Computed values

Q: What does DFT (r2SCAN) give for an extra K atom in amorphous Ta3N5 (charge +1, mean over cells) (remark: a learned potential made the glass)?
A: The Q_Bader(K) at the saddle point of the migration path is 0.72 e, the net spin moment at the migration saddle point is 0.0 Bohr magnetons, the shortest interatomic distance to K at the migration transition state is 2.25 Å and the deformation energy of the glass at the diffusion transition state is 3.59 eV.

Q: What does DFT (r2SCAN) give for K_Ni in a-Ni60Nb40 (mean across local environments, one per site) (remark: a learned potential made the glass)?
A: The electrons lost by K according to Bader charge analysis is 0.47 e, the Bader volume of K is 13.4 Å³, the μ(K) is 0 Bohr magnetons and the nearest-neighbor distance of K is 2.55 Å.